α-cristobalite SiO2(101) surface with 4.9 single silanol groups per nm², band of the O-H stretch of OH bonded to B (one mode per cell) at the reacting site before the step B-O-H* + HfCl4 → B-O-HfCl3* + HCl (earlier: BCl3 binds at O-H and loses Cl as HCl, then H2O replaces the grafted group's Cl with OH, releasing HCl (twice)), lateral cell size 1.6 nm²
functional: rev-vdW-DF2
remark: not checked against measurements
out-of-plane IR intensity per cell: 39 km/mol